Calculated properties

ordered ZnSn$_{0.75}$Ge$_{0.25}$N$_2$ (P1), under an applied pressure of 5 GPa
functional: HSE06
theoretical direct gap E$_g$,dir: 1.891 eV

ordered In$_{0.25}$Al$_{0.75}$N (P3m1), (0001) biaxial strain, ε = +1.6%
functional: r2SCAN
theoretical direct gap E$_g$,dir: 1.935 eV

Sr3ZnN2O (P4/mmm), on the lattice of Ba3ZnN2O
functional: r2SCANh
theoretical direct gap E$_g$,dir: 1.512 eV

ordered Mg$_{0.2}$Cd$_{0.8}$S (R3m), (11$\bar{2}$0) biaxial strain, ε = -3.6%
functional: PBE0
theoretical direct gap E$_g$,dir: 2.985 eV
elastic strain energy: 18.26 meV per atom
mean biaxial stress (tension positive): -3.204 GPa

Bi$_2$O$_2$Se (I4/mmm), (110) biaxial strain, ε = -1.5%
functional: PBEsol+D3
theoretical direct gap E$_g$,dir: 1.357 eV

ordered Sc$_{0.875}$Al$_{0.125}$N (Cmmm)
functional: r2SCAN+rVV10
theoretical direct gap E$_g$,dir: 0.504 eV

InNbO$_4$ (F$\bar{4}$3m)
functional: DD-RSH-CAM
theoretical direct gap E$_g$,dir: 8.982 eV

Ga$_3$NP$_2$ (I$\bar{4}$m2), -1% uniaxial strain parallel to [001]
functional: HSE06
theoretical direct gap E$_g$,dir: 1.175 eV